| Formula | Space group | System | Method | Remark | m_e* [m₀] |
|---|---|---|---|---|---|
| Na6H2ClF3 | Cm | - | HSEsol | - | 0.52 |
| BaZnO2 (barium zincate) | P3_121 | - | PBEsol | - | 0.37 |
| Bi2SSe2 | R3m | 2D form, 2 layers | HSE06+D3 | - | 0.13 |
| Mg6SeSTe4 | Cm | - | LAK | - | 0.24 |
| Ba2Ag4Sn2SeS5Te2 | P1 | - | PBEsol | - | 0.27 |
| WTe2 (tungsten telluride) | P-6m2 | 2D form, 3 layers | vdW-DF-cx | doubtful | 0.53 |
| CaPdO3 | Cmcm | - | LDA | - | 0.97 |
| Ba2Sc2Cu2Te3Se3 | Cm | - | r2SCAN | - | 0.70 |
| BaSrHf2O6 | Pm | - | r2SCAN | - | 0.55 |
| CsRbBi2O5 | P1 | - | mTASK | - | 1.41 |
| K2PtTeSe | C2/m | - | r2SCAN | doubtful | 0.45 |
| SnSi3Se8 | C2 | - | BEEF-vdW | doubtful | 0.42 |
| Rb2SrSe2O8 | R-3m | - | PBEsol | - | 0.51 |
| MgTl2SiTe4 | I-42m | - | AM05 | - | 0.38 |
| Sc4SiGeO10 | I-4m2 | - | MGGAC | - | 0.74 |
| ZnSiO3 (zinc metasilicate) | R3c | - | HSE06 | - | 0.34 |
| ScPS4 (scandium thiophosphate) | P-1 | - | rVV10 | - | 0.92 |
| RbPt2S3 | R-3m | - | r2SCAN | - | 0.50 |
| Rb3Li2I5 | Immm | - | HISS | - | 0.31 |
| GaAlSeS | P3m1 | 2D form, 2 layers | rVV10 | - | 0.51 |
| MgAg2GeSe4 | I-4 | - | HISS | - | 0.16 |
| In2Ga4Te5Se | Cm | 2D form, 1 layer | LDA | - | 0.23 |
| GeN3Br | P2_1/m | - | r2SCAN | doubtful | 1.34 |
| YVO4 | I41/amd | - | LAK | - | 1.17 |